Simulation summary

At the r2SCAN+D4 level, moissanite-6H (SiC) ((112̄0) biaxial strain, ε∥ = +2.4%, ε⊥ = 0) shows an orientationally averaged effective hole mass (harmonic average) of 0.610 mₑ. In experiments on unstrained SiC (6H, P63mc), the hole mass is 1 m_e (single overall value).

According to rev-vdW-DF2, LiAuSb (lithium gold antimonide) [P4̄3m, #215] has a theoretical band gap Eg of 0.00 eV.